Crystal  Space group  Case  Method  Remark  Result
AuYS2 (gold yttrium sulfide)  #156  (11-20) facet, 6.6 Å thick  revPBE  -  ionization energy 3.86 eV
PdPtTe2 (palladium platinum telluride)  #160  -  rev-vdW-DF2  -  density of states within about 0.4 eV of the Fermi level 0.489 states/eV per atom
hcp Zn  P63/mmc  -  revPBE  -  density of states within about 0.2 eV of the Fermi level 0.196 states/eV per atom; mean Fermi velocity 13.84 10⁵ m/s
RbSn2AsBr2  #187  Cl on the Br site, 1-in-8 replacement  hybrid DFT (HSE06)  doubtful  calculated widest gap near the Fermi level 0.294 eV
GaAl4PAs4  R3m  neutral Ga-on-P antisite, 40-atom cell, from the pure elements  PET-OMat-S (machine-learned potential)  -  defect formation energy 3.11 eV
GeSiCSn  #160  -  DFT (PBE)  -  density of states within about 0.2 eV of the Fermi level 0.047 states/eV per atom
Pb5S2Se3  #139  -  DFT (PBEsol)  without LO-TO splitting  top optical phonon 191 cm-1
Al5N2P2As  #160  -  DFT (PBEsol)  -  volume 16.5 Å³/atom
TiVCo2Si2 (titanium vanadium cobalt silicide)  #11  -  MACE-MPA-0 (machine-learned potential)  -  energy of formation -0.72 eV/atom
NaLi3S2  Fd-3m  neutral S interstitial, 24-atom cell  DFT-LDA  doubtful: the moment doesn't fit the electron count, so bands are partly filled on this k-mesh  net spin moment of the cell 1.437 μB; largest spin moment on one atom 0.261 μB
r-BN  -  two-dimensional crystal, 2-layer-thick film  rev-vdW-DF2  -  cleavage energy 0.38 J/m2
body-centered cubic Ta  -  In substitutional, 1-in-32 replacement  DFT (r2SCAN)  -  density of states within about 0.4 eV of the Fermi level 1.145 states/eV per atom